{"compound": "single-layer MoSi2N4 contacted by Ni (100)", "method": "r²SCAN+rVV10", "unrelaxed work of adhesion [J m-2]": 0.847, "monolayer–substrate separation [Å]": 2.12, "WF of the contact [eV]": 5.07, "vacuum level shift on adding the 2D layer [eV]": -1.59}